DFT results

At the DFT-r2SCAN level, Al3SbAs2 (Cmcm) shows a density of 4.913 g/cm^3, a ⟨dNN⟩ of 2.619 Å, a lattice constant a of 11.69 Å, a b-axis lattice constant of 6.729 Å, a c of 6.059 Å and a mean interatomic distance between arsenic and its 6 nearest neighbouring atoms of 2.657 Å.

At the DFT-r2SCAN level, Cd2SnPbAs2Sb2 (C2) shows a density of 6.048 g/cm^3, a ⟨dNN⟩ of 2.715 Å, a lattice constant a of 9.005 Å, a b-axis lattice constant of 12.72 Å, a c of 6.350 Å and an angle between the a and c axes of the conventional cell of 134.5 degrees.

According to DFT-PBEsol, Ba2SiSe2S3 (Cm) has a density of 4.219 g/cm^3, a ⟨dNN⟩ of 2.425 Å, a lattice constant a of 8.570 Å, a b-axis lattice constant of 10.16 Å, a c of 6.263 Å and an angle between the a and c axes of the conventional cell of 126.5 degrees.

According to DFT-r2SCAN, Fe5Co3Pd2 (C2/m) has a density of 8.946 g/cm^3, a ⟨dNN⟩ of 2.464 Å, a lattice constant a of 13.36 Å, a b-axis lattice constant of 3.939 Å, a c of 5.100 Å and an angle between the a and c axes of the conventional cell of 112.3 degrees.

According to DFT-r2SCAN, ordered Ti2PtSi1.5Ge0.5 (Amm2) has a density of 8.206 g/cm^3, a ⟨dNN⟩ of 2.453 Å, a lattice constant a of 3.827 Å, a b-axis lattice constant of 8.863 Å, a c of 8.812 Å and a mean interatomic distance between silicon and its 9 nearest neighbouring atoms of 2.567 Å.

At the DFT-r2SCAN level, Sc6Ag5AuAl6 (P3) shows a density of 5.805 g/cm^3, a ⟨dNN⟩ of 2.734 Å, a lattice constant a of 7.419 Å, a c of 7.008 Å, a mean interatomic distance between gold and its 9 nearest neighbouring atoms of 2.812 Å and a mean interatomic distance between silver and its 9 nearest neighbouring atoms of 2.808 Å.

At the DFT-r2SCAN level, Cu4PbGeS4Se2 (Cm) shows a density of 5.486 g/cm^3, a ⟨dNN⟩ of 2.310 Å, a lattice constant a of 6.683 Å, a b-axis lattice constant of 11.70 Å, a c of 6.681 Å and an angle between the a and c axes of the conventional cell of 108.0 degrees.

According to r2SCAN+rVV10, ordered MoS0.5Te0.5Se (Pm) has a density of 6.535 g/cm^3, a ⟨dNN⟩ of 2.514 Å, a lattice constant a of 6.100 Å, a b-axis lattice constant of 3.296 Å, a c of 6.439 Å and an angle between the a and c axes of the conventional cell of 90.12 degrees.

According to DFT-r2SCAN, FeW3B4 (Pc) has a density of 13.51 g/cm^3, a ⟨dNN⟩ of 2.064 Å, a lattice constant a of 4.386 Å, a b-axis lattice constant of 4.389 Å, a c of 8.587 Å and an angle between the a and c axes of the conventional cell of 104.6 degrees.

At the DFT-r2SCAN level, Hf2NbZr3GeSi2 (Amm2) shows a density of 8.221 g/cm^3, a ⟨dNN⟩ of 2.749 Å, a lattice constant a of 3.719 Å, a b-axis lattice constant of 12.70 Å, a c of 7.290 Å and a mean interatomic distance between hafnium and its 11 nearest neighbouring atoms of 3.051 Å.

At the DFT-HSE06 level, ordered Sr2ZnSb1.5P0.5 (Cm) shows a density of 4.801 g/cm^3, a ⟨dNN⟩ of 2.843 Å, a lattice constant a of 14.79 Å, a b-axis lattice constant of 6.634 Å, a c of 6.887 Å and an angle between the a and c axes of the conventional cell of 116.0 degrees.

At the DFT-HSE06 level, ordered Zn0.2Cd0.4Hg0.4Se0.4Te0.6 (Cm) shows a density of 6.500 g/cm^3, a ⟨dNN⟩ of 2.668 Å, a lattice constant a of 14.74 Å, a b-axis lattice constant of 4.472 Å, a c of 10.93 Å and an angle between the a and c axes of the conventional cell of 119.2 degrees.

According to DFT-r2SCAN, ordered Ga2P0.5Sb0.5Bi (P-42m) has a density of 6.319 g/cm^3, a ⟨dNN⟩ of 2.540 Å, a lattice constant a of 6.052 Å, a c of 6.097 Å, a mean interatomic distance between bismuth and its 4 nearest neighbouring atoms of 2.707 Å and a mean interatomic distance between antimony and its 4 nearest neighbouring atoms of 2.660 Å.

According to r2SCAN+D3(BJ), TiMo3S4Se2Te2 (Cm) has a density of 5.875 g/cm^3, a ⟨dNN⟩ of 2.470 Å, a lattice constant a of 11.58 Å, a b-axis lattice constant of 6.694 Å, a c of 7.374 Å and an angle between the a and c axes of the conventional cell of 119.8 degrees.

According to DFT-PBEsol, Ti5Si2N3 (Immm) has a density of 4.731 g/cm^3, a ⟨dNN⟩ of 2.116 Å, a lattice constant a of 2.933 Å, a b-axis lattice constant of 4.500 Å, a c of 17.95 Å and a mean interatomic distance between silicon and its 6 nearest neighbouring atoms of 2.710 Å.

According to DFT-r2SCAN, Ba8Ir4Cu3Au (R3m) has a density of 6.455 g/cm^3, a ⟨dNN⟩ of 2.885 Å, a lattice constant a of 8.896 Å, a c of 25.39 Å, a mean interatomic distance between copper and its 3 nearest neighbouring atoms of 2.527 Å and a mean interatomic distance between gold and its 3 nearest neighbouring atoms of 2.698 Å.

According to DFT-r2SCAN, La4NiPt3Sn2 (Cm) has a density of 9.668 g/cm^3, a ⟨dNN⟩ of 2.825 Å, a lattice constant a of 8.622 Å, a b-axis lattice constant of 7.732 Å, a c of 7.711 Å and an angle between the a and c axes of the conventional cell of 106.2 degrees.

According to DFT-r2SCAN, ZrNi2 (I4/mmm) has a density of 8.135 g/cm^3, a ⟨dNN⟩ of 2.654 Å and a mean interatomic distance between zirconium and its 10 nearest neighbouring atoms of 2.671 Å.

According to DFT-r2SCAN, Sb3AsN4O4 (P1) has a density of 4.154 g/cm^3, a ⟨dNN⟩ of 1.857 Å, a lattice constant a of 5.373 Å, a b-axis lattice constant of 5.397 Å, a c of 7.755 Å and a mean interatomic distance between antimony and its 4 nearest neighbouring atoms of 1.939 Å.

At the DFT-r2SCAN level, Ta3Si5Ge (C2) shows a density of 9.506 g/cm^3, a ⟨dNN⟩ of 2.565 Å, a lattice constant a of 4.807 Å, a b-axis lattice constant of 8.341 Å, a c of 6.587 Å and an angle between the a and c axes of the conventional cell of 90.10 degrees.

According to DFT-r2SCAN, Hf4AlGaS (P-1) has a density of 10.63 g/cm^3, a ⟨dNN⟩ of 2.481 Å, a lattice constant a of 5.831 Å, a b-axis lattice constant of 6.836 Å, a c of 7.331 Å and a nearest-neighbor distance averaged over Ga atoms of 2.480 Å.

At the DFT-r2SCAN level, CrIr3Ru2 (Amm2) shows a density of 16.96 g/cm^3, a ⟨dNN⟩ of 2.631 Å, a lattice constant a of 4.278 Å, a b-axis lattice constant of 2.705 Å, a c of 14.05 Å and a mean interatomic distance between ruthenium and its 12 nearest neighbouring atoms of 2.679 Å.

At the DFT-HSE06 level, Ba3RaF8 (Pm-3m) shows a density of 5.358 g/cm^3, a ⟨dNN⟩ of 2.701 Å, a lattice constant a of 6.256 Å, a mean interatomic distance between radium and its 8 nearest neighbouring atoms of 2.745 Å and a mean interatomic distance between barium and its 8 nearest neighbouring atoms of 2.697 Å.

According to DFT-PBEsol, ordered K0.5Na0.5CaBr3 (R3) has a density of 3.186 g/cm^3, a ⟨dNN⟩ of 2.900 Å, a lattice constant a of 7.558 Å, a c of 19.65 Å and a mean interatomic distance between calcium and its 6 nearest neighbouring atoms of 2.875 Å.